Formula	Space group	System	Functional	Remark	Result
LaAuAgGe2	I-4m2	-	r²SCAN+SOC	doubtful: it includes the strain energy of another functional's geometry	energy of formation -0.60 eV/atom
Ga6AlSn intermetallic	P4/mmm	Ga_Sn⁰ defect, 32 atoms/cell	LDA	-	density of states within about 0.4 eV of the Fermi level 0.488 states/eV per atom
YCu3Ga2 intermetallic	P6/mmm	-	EV93	-	density of states within about 0.4 eV of the Fermi level 0.469 states/eV per atom
Ir3Rh3Pt2Al8 intermetallic	Fmm2	-	PET-OMat-S (machine-learned potential)	-	transverse speed of sound in a polycrystal 2.865 km/s; elastic Debye temperature 396.2 K
FeCoPt2	Cm	(010) surface, 6.7 Å film	PBEsol	-	net moment 1.45 μB/atom
Hf4ZrTiN6 (hafnium zirconium titanium nitride)	P3	-	LDA	-	density of states within about 0.4 eV of the Fermi level 0.282 states/eV per atom
AsMgPSi	I2_12_12_1	Sb_As defect, site fraction 1/10	r2SCAN	-	substitution energy 0.91 eV
S3Se3Sn4Te2	Pm	-	rev-vdW-DF2	-	energy of formation -0.31 eV/atom
Co2AlSi2 (cobalt aluminum silicide)	P-3m1	As_Al defect, site fraction 1/6	r2SCAN	-	lattice constant a 3.896 Å; lattice constant c 4.592 Å; mean distance from the doped site to its 6 nearest neighbours 2.315 Å; change in volume per atom 0.300 %
(001) orthorhombic perovskite NbO3Sr surface	-	film 8.5 angstroms in thickness	r²SCAN+D3(BJ)-ATM	-	work function 2.78 eV
Mo3S5Se5Ta2	Cm	2D sheet, 2-layer	HSE06+D3(BJ)	doubtful	work function 5.75 eV
La2NiTiO6	R-3	(11-20) surface, 11.1 Å film	r²SCAN+rVV10	not the ground state	largest spin moment on one atom 1.659 μB